CoInSi in P21/m / r2SCAN meta-GGA / bulk modulus: 129 GPa
NbNiSn in F-43m / MACE-MPA-0 (machine-learned potential) / bulk modulus: 168 GPa
La2Zr2BiPb in Imma / PET-MAD-S 1.6 (machine-learned potential) / bulk modulus: 59 GPa
Ti3TaN2 in Imm2 / PET-OMat-S (machine-learned potential) / bulk modulus: 185 GPa
Na2MgSbH in P4/mmm / PET-MAD-S 1.6 (machine-learned potential) / bulk modulus: 33 GPa
ordered LiBaP0.5As0.5 in P-6m2 / DFT (PBEsol) / bulk modulus: 41 GPa
Ta4Nb4CoRu in Cmmm / PET-OMat-S (machine-learned potential) / bulk modulus: 198 GPa
KSnBrI2 in P21/m / rVV10 / bulk modulus: 14 GPa
hafnium disulphide in Fd-3m / r2SCAN meta-GGA / bulk modulus: 49 GPa; vs experiment: HfS2 (P-3m1): bulk modulus 31.9 GPa
LuRuSn in P4/nmm / DFT (PBEsol) / bulk modulus: 97 GPa
Sc2In2N in R-3m / MACE-MPA-0 (machine-learned potential) / bulk modulus: 83 GPa
Ir2SnPb3 in Pn-3m / DFT (PBEsol) / bulk modulus: 107 GPa
Sc3Co6AlIn2 in C2/m / PET-OMat-S (machine-learned potential) / bulk modulus: 132 GPa
Ta3Si2 in P4/mbm / DFT (PBEsol) / bulk modulus: 223 GPa
AgCu2PSe4 in I-42m / DFT (PBEsol) / bulk modulus: 70 GPa
NiSnTe2 in R-3m / MACE-MPA-0 (machine-learned potential) / bulk modulus: 59 GPa
La2PSe in P4/mmm / DFT-LDA / bulk modulus: 85 GPa
ordered Sc0.5In0.5N in C2/m / PET-OMat-S (machine-learned potential) / bulk modulus: 178 GPa
W4Ru in I4/mmm / MACE-MPA-0 (machine-learned potential) / bulk modulus: 297 GPa
ordered Cs0.5Rb0.5H in R3m / MACE-MPA-0 (machine-learned potential) / bulk modulus: 15 GPa
Li2GeI4 in C2/m / DFT (PBEsol) / bulk modulus: 20 GPa
Ca3Hg2Ga in P4/mmm / HSE06 hybrid DFT / bulk modulus: 38 GPa
Ti5Co in Cmmm / DFT (PBEsol) / bulk modulus: 132 GPa
ordered AlAs0.25Sb0.75 in P3m1 / DFT (PBEsol) / bulk modulus: 57 GPa